Calculated properties

When a Cl atom (in Cl2HfO; bonded to Hf; accepting an H bond from O; one of 2 alike) of the adsorbed product of the step O-HfCl3* + O → O-HfOCl2* + Cl (earlier: HfCl4 binds at O-H and loses Cl as HCl) on (101) surface of α-cristobalite SiO2 with a single-silanol density of 4.9 nm⁻² (adsorbed at an areal density of 0.61/nm²) is calculated with r2SCAN ΔSCF on r2SCAN+rVV10 geometries (remark: not checked against measurements; the product may have lower forms), the core-level Cl 2p3/2 binding-energy shift (relative to Cl bonded to Hf in gaseous HfCl4) is -1.07 eV, the initial-state part of the Cl 2p3/2 shift (relative to Cl bonded to Hf in gaseous HfCl4) is -0.49 eV and the final-state (screening) part of the Cl 2p3/2 shift (relative to Cl bonded to Hf in gaseous HfCl4) is -0.58 eV.